Simulation summary

[hybrid DFT (HSE06)] rhombohedral Ta₃V₃RhNi (R3): calculated band gap Eg = 0.00 eV
[HSEsol] Hf2WPt (Cmmm): average volume per atom = 17.7 Å³/atom
[hybrid DFT (HSE06)] θ-Al₂Cu (I4/mcm), Mg on the Cu site, 25% Mg doping: electronic density of states near the Fermi level (within about 0.4 eV) = 0.266 states/eV per atom
[DFT (PBEsol)] SrCo2PAs (I4mm): electronic density of states near the Fermi level (within about 0.2 eV) = 0.756 states/eV per atom, near-EF spin polarization = 29.53 %, largest atomic spin magnetic moment = 0.281 μB
[hybrid DFT (HSE06)] Ga5PAs4 (I-4m2): a = 3.990 angstrom, lattice constant c = 28.16 angstrom, D_calc = 5.034 g/cm³, nearest-neighbor distance averaged over all atoms = 2.436 angstrom, minimum interatomic distance = 2.398 angstrom
[DFT-LDA] monoclinic GaB₃N₂P₂ (Cm), neutral B-on-Ga antisite defect (3-fold site), periodic cell with 32 atoms: electronic density of states near the Fermi level (within about 0.4 eV) = 0.111 states/eV per atom
[DFT (r2SCAN)] orthorhombic SrZrSe₃ (Pnma): a = 9.041 angstrom, b = 3.987 angstrom, lattice constant c = 14.56 angstrom
[DFT (r2SCAN)] W₂S₃Te, vanadium on the W site (next to 5 S and 1 Te) in a sheet, 1-in-12 replacement: total spin magnetic moment of the cell = 1 μB, largest atomic spin magnetic moment = 0.653 μB
[DFT (r2SCAN)] RhCo4 (I4/mmm), (110) surface, 3.6 Å film: work function Φ = 4.60 eV
[DFT-LDA] monoclinic Ta₅Nb₂MoC₈ (C2/m): electronic density of states near the Fermi level (within about 0.4 eV) = 0.340 states/eV per atom
[LAK] PtNiAl3 (P21/m): calculated band gap Eg = 0.00 eV
[HISS] Mg2Sn2GeO8 (C2/m), (100) surface, 10.0 Å film: ionization potential (IP) = 8.25 eV